First-principles data

CoMn3O8 [R-3m], temperature: 600 K; r2SCAN+U+rVV10; frequency below which phonons contribute 50% of κL 137 1/cm; frequency below which phonons contribute 90% of κL 306 1/cm
MoO(P2O7) [C2/m], temperature: 300 K; r2SCAN+rVV10; frequency below which phonons contribute 50% of κL 72 1/cm; frequency below which phonons contribute 90% of κL 358 1/cm
ZnNiGaO4 [C2/c], temperature: 600 K; r2SCAN+U; frequency below which phonons contribute 50% of κL 72 1/cm; frequency below which phonons contribute 90% of κL 176 1/cm
CrI3 [C2/m], at 300 K; r2SCAN+U+rVV10; frequency below which phonons contribute 50% of κL 33 1/cm; frequency below which phonons contribute 90% of κL 83 1/cm
Ca8Bi3Sb3 [C2], temperature: 600 K; r2SCAN+rVV10; frequency below which phonons contribute 50% of κL 30 1/cm; frequency below which phonons contribute 90% of κL 71 1/cm
CaMg2Ga2N4 [Cm], temperature: 300 K; r²SCAN; frequency below which phonons contribute 50% of κL 82 1/cm; frequency below which phonons contribute 90% of κL 230 1/cm
In2AlVO6 [R3], temperature: 300 K; r2SCAN+U; frequency below which phonons contribute 50% of κL 69 1/cm; frequency below which phonons contribute 90% of κL 136 1/cm
SrCaSb [I4/mmm], temperature: 600 K; r2SCAN+rVV10; frequency below which phonons contribute 50% of κL 60 1/cm; frequency below which phonons contribute 90% of κL 165 1/cm
BaMn(CO3)F2 [P6_3/m], temperature: 300 K; r2SCAN+U; frequency below which phonons contribute 50% of κL 54 1/cm; frequency below which phonons contribute 90% of κL 270 1/cm
Pr3Si2O7Cl3 [P2_1], temperature: 300 K; r²SCAN; frequency below which phonons contribute 50% of κL 42 1/cm; frequency below which phonons contribute 90% of κL 166 1/cm
La3CuSnS7 [P63], at 600 K; r²SCAN; frequency below which phonons contribute 50% of κL 35 1/cm; frequency below which phonons contribute 90% of κL 74 1/cm
Ba6SrZr(BO3)6 [R-3], temperature: 600 K; r²SCAN; frequency below which phonons contribute 50% of κL 40 1/cm; frequency below which phonons contribute 90% of κL 128 1/cm
HoNbO4 [C2/c], at 600 K; r²SCAN; frequency below which phonons contribute 50% of κL 74 1/cm; frequency below which phonons contribute 90% of κL 388 1/cm
EuBi2O4I [P4/mmm], temperature: 600 K; r²SCAN; frequency below which phonons contribute 50% of κL 67 1/cm; frequency below which phonons contribute 90% of κL 304 1/cm
Sr2Ca2Bi2O [I4/mmm], at 300 K; r2SCAN+rVV10; frequency below which phonons contribute 50% of κL 43 1/cm; frequency below which phonons contribute 90% of κL 184 1/cm
ScAsO3 [R3m], temperature: 600 K; r²SCAN; frequency below which phonons contribute 50% of κL 52 1/cm; frequency below which phonons contribute 90% of κL 128 1/cm
Ba2ScGaO5 [Imma], temperature: 300 K; r²SCAN; frequency below which phonons contribute 50% of κL 58 1/cm; frequency below which phonons contribute 90% of κL 303 1/cm
double perovskite Sr2NdTaO6, temperature: 300 K; r²SCAN; frequency below which phonons contribute 50% of κL 59 1/cm; frequency below which phonons contribute 90% of κL 209 1/cm
BaAgAuGeS4 [C2], at 300 K; r2SCAN+rVV10; frequency below which phonons contribute 50% of κL 25 1/cm; frequency below which phonons contribute 90% of κL 74 1/cm
La2Zn2SbAsO2 [P4mm], at 600 K; r²SCAN; frequency below which phonons contribute 50% of κL 51 1/cm; frequency below which phonons contribute 90% of κL 327 1/cm
CaRu2O6 [P-31m], temperature: 300 K; r²SCAN; frequency below which phonons contribute 50% of κL 81 1/cm; frequency below which phonons contribute 90% of κL 191 1/cm
Zn3Ti2O7 [Cmc2_1], temperature: 300 K; r²SCAN; frequency below which phonons contribute 50% of κL 55 1/cm; frequency below which phonons contribute 90% of κL 255 1/cm
CaInAlS4 [Cmcm], at 600 K; r²SCAN; frequency below which phonons contribute 50% of κL 46 1/cm; frequency below which phonons contribute 90% of κL 147 1/cm
NaScGe2O6 pyroxene, temperature: 300 K; r²SCAN; frequency below which phonons contribute 50% of κL 65 1/cm; frequency below which phonons contribute 90% of κL 263 1/cm